As4 Rb1 Rh4 Sr1 (Cmmm) / r2SCAN / average volume per atom: 21 Å³ per atom
P2 Pd3 S2 Se6 (P-3m1) / r²SCAN+rVV10 / average volume per atom: 25 Å³ per atom
S4 Sn1 Sr3 (R3m) / r2SCAN / average volume per atom: 27 Å³ per atom
Bi1 Te3 Y1 (R3m) / r2SCAN / average volume per atom: 36 Å³ per atom